Simulation summary

[RPBE] B2 CaCd (Pm-3m, #221), (110) face, 16.0 Å thick layer: workfunction = 2.1 eV
[GGA-PBE] ε-TaN (P-62m, #189), (10-10) face, 16.5 Å thick layer: DOS near EF (about ±0.2 eV) = 0.249 states/eV per atom
[PET-OMat-S (machine-learned potential)] Ga3Al5As4Sb4 (P3m1): compression modulus = 52 GPa
[GGA-PBEsol] CdZnNCl (R3m, #160), (11-20) face, 3.5 Å thick layer: average nearest-neighbor distance = 2.052 Å, extent of the slab's atomic coordinates along the surface normal = 2.021 Å, separation of the closest pair of atoms = 1.830 Å